Simulation summary

bare monoclinic HfO2(-111), surface Hf atom (bonded to 6 O and H; 1.4 Å below the adsorbate-free surface's top heavy atom) beside intact adsorbed SiHMe3, coverage 0.76 per nm²
functional: r2SCAN ΔSCF on r2SCAN+rVV10 geometries
remark: its lab check passed, but had no case like this; less sure for a transition metal in a compound
Hf 4f7/2 binding energy shift relative to the substrate peak: 0.05 eV
ΔBE_initial(Hf 4f7/2) vs. substrate peak: 0.02 eV
relaxation contribution to the Hf 4f7/2 chemical shift with respect to the substrate peak: 0.03 eV